Computed values

Formula & Symmetry & Case & Theory & Result \\
\hline
Hg2Mg2Se3Te & P-4m2, no. 115 & -1.6% equibiaxial strain in (100) & DFT-LDA & lowest optical phonon at the zone centre (negative if imaginary) 13.34 cm⁻¹ \\
RuCo8 & I4/mmm, no. 139 & - & DFT (PBEsol) & lowest optical phonon at the zone centre (negative if imaginary) 155.2 cm⁻¹ \\
Hg2PI2 & P-1, no. 2 & - & r2SCAN+D3(BJ) & lowest optical phonon at the zone centre (negative if imaginary) 27.93 cm⁻¹ \\
wurtzite-kesterite CZSiS & - & +1.5% equibiaxial strain in (001) & DFT (r2SCAN) & lowest optical phonon at the zone centre (negative if imaginary) 71.21 cm⁻¹; mean electronic relative permittivity 6.742; long-wavelength refractive index (mean over directions) 2.596 \\
LuSbO4 & Cmmm & - & DFT-LDA & lowest optical phonon at the zone centre (negative if imaginary) 97.38 cm⁻¹ \\
BiSbAlS4Br & Cm, no. 8 & -0.8% equibiaxial strain in (001) & rVV10 & lowest optical phonon at the zone centre (negative if imaginary) 50.64 cm⁻¹ \\
Pt3Au2 & P-3m1, no. 164 & +1% equibiaxial strain in (11-20) & EAM (force field) & lowest optical phonon at the zone centre (negative if imaginary) 37.00 cm⁻¹ \\
lutetium scandium oxide & P21/m, no. 11 & - & DFT (PBEsol) & lowest optical phonon at the zone centre (negative if imaginary) 113.1 cm⁻¹; mean electronic relative permittivity 4.848; long-wavelength refractive index (mean over directions) 2.202 \\
YTaN2 & P63/mmc & - & optB88-vdW & lowest optical phonon at the zone centre (negative if imaginary) 93.74 cm⁻¹ \\
Zr2GaSb3 & P-4m2, no. 115 & strained +2.4% in shear between [100] and [001] & SevenNet-0 (machine-learned potential) & lowest optical phonon at the zone centre (negative if imaginary) 42.47 cm⁻¹ \\
SrAgSi3 & I4mm, no. 107 & -1.2% equibiaxial strain in (110) & hybrid DFT (HSE06) & lowest optical phonon at the zone centre (negative if imaginary) 97.85 cm⁻¹ \\
Nb3Zn2In & P4/mmm, no. 123 & in the unit cell of Hf3Zn2In & MACE-MPA-0 (machine-learned potential) & lowest optical phonon at the zone centre (negative if imaginary) 73.01 cm⁻¹ \\
Pd6CuAu2Zn3 & Cmmm, no. 65 & - & PET-OMat-S (machine-learned potential) & lowest optical phonon at the zone centre (negative if imaginary) 62.16 cm⁻¹ \\
HgZn2Te3 & Imm2, no. 44 & - & DFT (r2SCAN) & lowest optical phonon at the zone centre (negative if imaginary) 30.31 cm⁻¹ \\
CdMoF6 & R-3, no. 148 & in the unit cell of ZnMoF6 & DFT (r2SCAN) & lowest optical phonon at the zone centre (negative if imaginary) 93.63 cm⁻¹ \\
AlIn3NP3 & Cm, no. 8 & - & optPBE-vdW & lowest optical phonon at the zone centre (negative if imaginary) 53.33 cm⁻¹ \\